According to rSCAN, RuAs in P63mc has a DOS within ~0.2 eV of EF of 0.567 states/eV per atom and a ⟨vF⟩ of 5.282 10⁵ m/s.
At the PET-OMAD-S (machine-learned potential) level, AlGa5N3Sb3 in Pm shows an atomic volume of 21.1 A^3/atom.
At the PBEsol level, CdZnTe2 in P3m1 shows a calculated minimum direct energy gap of 0.748 eV.
At the SevenNet-l3i5 (machine-learned potential) level, NbTa3Ti2N6 in P-6m2 (remark: without LO-TO splitting) shows a highest phonon wavenumber at q = 0 (without LO–TO splitting) of 615 1/cm.
According to GW (G0W0 from PBE), h-ScN in P63/mmc has a calculated minimum direct energy gap of 2.231 eV. When ScN (rock-salt, Fm-3m) is measured, the smallest direct gap is 2.1 eV.
According to PBE, Zn2MgO3 in P3m1 has an atomic volume of 12.3 A^3/atom.
According to PBE, AlScN2 in P3m1 (under 20 GPa) (remark: without LO-TO splitting) has a highest phonon wavenumber at q = 0 (without LO–TO splitting) of 742 1/cm.
According to PBEsol, WVO5 in I4mm has a DOS within ~0.2 eV of EF of 0.312 states/eV per atom.